Simulation summary

## L12 TiAl3 (space group Pm-3m, No. 221), point defect Ni_Ti, with 25% nickel
HSE06 results
N(E) within ~0.4 eV of EF: 0.269 states/eV per atom

## AgGa2Se4 (space group P-42m, No. 111), point defect Mn_Ag, 1 of 4 replaced
HISS results
N(E) within ~0.4 eV of EF: 0.156 states/eV per atom
spin polarization near the Fermi level: 66.51 %
total magnetization of the cell: 2 Bohr magnetons
max. atomic spin moment ms: 4.604 Bohr magnetons